DFT results

PET-OMat-S (machine-learned potential) predicts that ZrRuCoGa (F-43m, no. 216) has an isotropic aggregate V_P of 5.622 km s⁻¹, an aggregate shear-wave velocity V_S of 2.968 km s⁻¹ and a Debye temperature from elastic constants of 402.4 K. DFT-r2SCAN gives InCoGaF6 (C2, no. 5) (remark: doubtful: two programs disagree under PBEsol) a maximum local spin moment of 2.694 Bohr magnetons.